{"formula": "Cl-precovered Mo(321) (7.2 Cl per nm²) with adsorbed N2H4", "case": "periodic surface cell of 1.11 square nanometres", "xc": "rev-vdW-DF2", "shortest N-Mo distance (adsorbate N, surface Mo) [angstrom]": 2.27, "N–H bond distance in the adsorbate [angstrom]": 1.03, "adsorbate N–N bond length [angstrom]": 1.47}